Calculated properties

When O adatom on Rh(111) precovered with 3.0 PF3 per nm² (surface cell area 1.01 nm²) is calculated with optB88-vdW//rev-vdW-DF2 (remark: the same calculation in rev-vdW-DF2 missed its lab check on clean surfaces), the formation energy ΔEf with respect to gaseous H2O and H2 is 0.21 eV and the change in E_ads with respect to the pristine surface (positive = less strongly bound) is 0.05 eV.